First-principles data

formula; symmetry; method; result
AgIrLa₂; Pnma; r2SCAN; "mean Bader basin volume (La) 24.2 Å³; mean Bader basin volume (Ir) 30.0 Å³; mean Bader basin volume (Ag) 30.0 Å³"
AgPt₃Sr₂Ge₄; P4̄m2; r2SCAN; "mean Bader basin volume (Sr) 17.9 Å³; mean Bader basin volume (Pt) 24.9 Å³; mean Bader basin volume (Ag) 19.8 Å³; mean Bader basin volume (Ge) 17.6 Å³"
HoMg2Cu9; P63/mmc; r2SCAN; "mean Bader basin volume (Ho) 15.8 Å³; mean Bader basin volume (Mg) 6.3 Å³; mean Bader basin volume (Cu) 15.7 Å³"
Mo₂SmRbO₈; Pbcn; r2SCAN; "mean Bader basin volume (Rb) 27.1 Å³; mean Bader basin volume (Sm) 14.8 Å³; mean Bader basin volume (Mo) 10.1 Å³; mean Bader basin volume (O) 16.3 Å³"
C12H16N2O12; P-1; r2SCAN+rVV10; "mean Bader basin volume (C) 6.7 Å³; mean Bader basin volume (H) 3.7 Å³; mean Bader basin volume (O) 15.9 Å³; mean Bader basin volume (N) 13.7 Å³"
PuBi₂Tl₃Se₆; C2/m; r2SCAN+rVV10; "mean Bader basin volume (Tl) 30.7 Å³; mean Bader basin volume (Bi) 23.9 Å³; mean Bader basin volume (Pu) 22.0 Å³; mean Bader basin volume (Se) 32.4 Å³"
La₂SbP; P4/mmm; r2SCAN+rVV10; "mean Bader basin volume (La) 23.6 Å³; mean Bader basin volume (Sb) 41.3 Å³; mean Bader basin volume (P) 37.1 Å³"
Au₃Sb; Pm3̄m; r2SCAN; "mean Bader basin volume (Au) 19.5 Å³; mean Bader basin volume (Sb) 19.4 Å³"